DFT results

HSE06 run on W-Mo compound W5Mo (space group C2/m), (110) surface, slab thickness = 12.0 Å (remark: doubtful: it includes the strain energy of another functional's geometry) finished: surface energy per unit area = 4.20 J/m^2
HSE12 run on CdPb4STe4 (space group R-3m), (11-20) surface, slab thickness = 8.8 Å (remark: doubtful: it includes the strain energy of another functional's geometry) finished: surface energy per unit area = 0.15 J/m^2
r²SCAN+rVV10 run on Sc5PdNi4 (space group P4/mmm), (110) surface, 4.5 Å film (remark: doubtful: it includes the strain energy of another functional's geometry) finished: surface energy per unit area = 1.49 J/m^2
PET-MAD-S 1.6 (machine-learned potential) run on PbF3 (space group Fm-3m), (001) surface, 18.0 Å film finished: surface energy per unit area = 0.19 J/m^2
HSE06 run on Sc-Ti-Ir compound ScTiIr (space group P-62m), (10-10) surface, slab thickness = 15.0 Å (remark: doubtful: it includes the strain energy of another functional's geometry) finished: surface energy per unit area = 2.11 J/m^2
r2SCAN run on MgCdS2 (magnesium cadmium sulfide) (space group R3m), (11-20) surface, slab thickness = 4.1 Å finished: surface energy per unit area = 0.48 J/m^2
SevenNet-0 (machine-learned potential) run on CdSiN2 (space group Pna21), (010) surface, slab thickness = 13.3 Å finished: surface energy per unit area = 1.50 J/m^2
r2SCAN run on Pb2Sn2S3Se (space group R-3m), (10-10) surface, 3.6 Å film finished: surface energy per unit area = 0.38 J/m^2